Calculated properties

* Mn₃Co (Pm3̄m, no. 221): PET-OMAD-S (machine-learned potential) volume 10.2 Å³/atom
* Mg₂TiO₄ (Pbam, no. 55): DFT-r2SCAN volume 10.2 Å³/atom